Computed values

formula  space group  case  method  remark  result
Si–O bond scission in SiF₃-OSi(OH)₃, a molecular model of SiO₂, via acidic hydrolysis with H₃O⁺ in water  -  2 further explicit waters, etchant at 1 mol/L, associative path  ωB97M-V/C-PCM//B3LYP-D4  this method missed its lab check; probably too high, as the hydronium must stay beside the bond  effective activation Gibbs energy at 25 °C (maximum rise above the lowest preceding minimum, reactants included) 76.2 kJ mol⁻¹; log10 of the Eyring rate constant per bond (s⁻¹) at 25 °C and 1 M etchant -0.6
zinc-blende SiGe  F-43m  Ni on Si's site, an ordered alloy, charge +1, spin 1/2, about C3v symmetry, nucleus: Ge with 1 Ni at 2.31 Å and 3 Si at 2.41 Å, 2.31 Å from the atom with the most spin  PBEsol on HSE06 geometries  sensitive to the k-mesh; rough, as it's sensitive to the k-mesh; the isotropic part lacks core polarization  ⁷³Ge Fermi contact hyperfine interaction -49.2 MHz; ⁷³Ge dipolar hyperfine constant T (A∥ = a_iso + 2T) -7.35 MHz
amorphous In-Ga-Zn oxide (In:Ga:Zn = 5:1:3)  -  O atom (bonded to 3 In and 1 Zn; 3.43 Å from the defect) at an O vacancy with one H 2.5 Å away (charge -1; as H on metal; the missing O was bonded to 3 In and 1 Zn; the metals nearest to the vacant site are In at 1.6 Å, In at 1.8 Å, Zn at 2.7 Å, In at 2.7 Å and In at 3.3 Å)  r2SCAN meta-GGA  not checked against measurements; a learned potential made the glass; metals trap two of the electrons, and in HSE06 such forms are almost never as stable as charge +1; without the cell's charged background, about 0.2 eV higher per unit of positive charge; with the core hole its sign may differ  initial-state contribution to the O 1s binding energy shift from the average over O atoms in the defect-free film 0.18 eV; initial-state ΔBE(O 1s) vs. the same atom without the defect -0.07 eV
Si-O bond breaking by HF₂⁻(aq) in SiO₂ modeled as a Si(OSiH₃)F₂-OSiH₃ cluster  -  no further explicit waters, etchant at 1 mol/L, an alternative to the lowest path found, associative path  LC-ωPBE-D3(BJ)/SMD//B3LYP-D4  this method missed its lab check; rough, as a constrained structure stands in for a saddle; with so few waters the barrier may be far off  effective activation Gibbs energy at 25 °C (maximum rise above the lowest preceding minimum, reactants included) 65.0 kJ mol⁻¹
wurtzite aluminum nitride  -  O substituting for N, net spin 1 μB at charge 0 and 0 μB at charge -1  DD-r2SCAN  one charge is never the lowest (negative U); such values missed their lab check  structural relaxation energy of the q = 0 state from the atomic positions of the q = -1 state 1.56 eV; structural relaxation energy of the q = -1 state from the atomic positions of the q = 0 state 1.44 eV
interstitial Ru in amorphous Y₂O₃  -  mean over cells' lowest sites  PBEsol on r2SCAN geometries  not checked against measurements; a learned potential made the glass  (4+/3+) charge transition level above the VBM 0.90 eV; (3+/2+) charge transition level above the VBM 1.32 eV; (2+/0) charge transition level above the VBM 2.21 eV
amorphous Ga-Zn oxide (Ga:Zn = 5:1)  -  O atom (bonded to 2 Ga and 1 Zn; 3.07 Å from the defect) at interstitial H (charge +1; as a hydroxyl; nearest metals Ga at 2.4 Å, Ga at 2.5 Å, Ga at 2.5 Å, Zn at 3.0 Å and Ga at 3.1 Å)  HSE06 on r2SCAN geometries  such values missed their lab check; a learned potential made the glass  oxygen-17 quadrupolar coupling C_Q 4.97 MHz
COOH/Ru(10-15) precovered with dmpd at a density of 1.2 nm⁻²  -  1.69 nm² cell, dmpd: 2,4-dimethylpentadienyl  r2SCAN+rVV10//rev-vdW-DF2  the same calculation in rev-vdW-DF2 missed its lab check on clean surfaces  formation energy relative to H₂O(g), CH₄(g) and H₂(g) 0.93 eV
SiO₂/Si₃N₄  -  Si atom (bonded to 4 N at 1.67 to 1.90 Å; 3.3 Å from the defect's centre; 2.4 Å into the amorphous Si3N4 from the interface) at a Si dangling bond (backed by three N) with Al in place of the Si (charge +2; 1.4 Å into the amorphous Si3N4 from the interface) in a stack  HSE06 hybrid DFT  one small model of the interface; atoms move off their sites  ground-state IAO charge of Si 1.45 e
gaseous Ta(NEt)F3  -  name: (ethylimido)trifluorotantalum  G0W0@ωB97X-D3(BJ)//ωB97X-D3(BJ)  not checked against measurements  binding energy of occupied level 1, counted from the highest, with levels of like energy grouped 10.2 eV; binding energy of occupied level 2, counted from the highest, with levels of like energy grouped 13.4 eV; binding energy of occupied level 3, counted from the highest, with levels of like energy grouped 13.5 eV; binding energy of occupied level 4, counted from the highest, with levels of like energy grouped 14.0 eV; binding energy of occupied level 5, counted from the highest, with levels of like energy grouped 15.1 eV; binding energy of occupied level 6, counted from the highest, with levels of like energy grouped 15.2 eV
second transition state in the aqueous cleavage of the Si-Si bond of SiH(OH)2-SiH3 (a cluster model of silicon) by F⁻ with NH4⁺  -  3 further explicit waters, etchant at 1 mol/L, its parts already together, associative path; at this point: Si-Si breaks  ωB97M-V/SMD//B3LYP-D4  -  Si-Si Wiberg bond order (bond to the leaving group) 0.27; IAO partial charge of the central Si 1.62 e; net atomic charge of the leaving Si from IAO population analysis -0.24 e
Co substituting for Al at the Σ7 (321)[-111] symmetric tilt grain boundary in CsCl-type NiAl  -  1.09 solute atoms per nm²  PBEsol + Landauer transport  the same calculation in r2SCAN missed its lab check on pure metals' clean boundaries; what a magnetic solute adds depends strongly on the functional; may not be converged  solute-induced increase in specific grain boundary resistance 0.063 fΩ m²; AR 0.772 fΩ m²; average probability of electron reflection 44.7 %; Landauer conductance per unit cross-sectional area 0.5791 ×10¹⁵ S/m²
gas-phase oxidative addition IrCp + CH3OH → IrH(CH3O)Cp  -  -  transition-state theory with Eckart tunneling on PW6B95-D3(BJ)//ωB97X-D3(BJ)  the same calculation in ωB97M-V missed its lab check on rates; needs a change of spin, so may be far slower; another path, which needs no crossing of spins, may set the rate; overstated, as the saddle lies below the reactants; may be far slower at low pressure; strong spin-orbit coupling is left out  log₁₀ k∞ at 100 °C (singlet PES, k∞ in cm³ molec⁻¹ s⁻¹) -9.4; log₁₀ k∞ at 200 °C (singlet PES, k∞ in cm³ molec⁻¹ s⁻¹) -9.4; log₁₀ k∞ at 300 °C (singlet PES, k∞ in cm³ molec⁻¹ s⁻¹) -9.7; log₁₀ k∞ at 400 °C (singlet PES, k∞ in cm³ molec⁻¹ s⁻¹) -10.3
Al_2 on single-layer MoSe₂  -  lowest form found, unreacted with the surface  DFT (PBEsol)  the same calculation in r2SCAN+rVV10 missed its lab check  binding energy per atom relative to isolated adatoms (positive = bound) 0.25 eV; detachment energy of one atom to an isolated adatom 0.50 eV; energy per atom relative to the bulk metal 2.01 eV; cohesive energy per atom of the adsorbed cluster, including its bonding to the surface, vs. free atoms (positive = bound) 1.80 eV
structurally amorphous Ni₇₂Al₁₈O₁₀  -  melt-quenched, begun with parallel moments  LDA on PBEsol geometries  its elements have begun to separate, so it may depend on the cell's size; a learned potential made the glass  g(EF) 1.3 states/(eV atom)
a-In–Ga–Zn–O with cation ratio In:Ga:Zn = 2:1:1  -  In atom (bonded to 6 O; 3.07 Å from the defect) at interstitial H (charge -1; as H on metal; nearest metals Ga at 1.6 Å, In at 2.6 Å, Ga at 2.7 Å, Zn at 2.7 Å and Ga at 2.8 Å)  LAK on r2SCAN geometries  such values missed their lab check, which had only other elements; a learned potential made the glass; usually not the lowest form at this charge  ¹¹⁵In NMR quadrupolar coupling parameter C_Q 96 MHz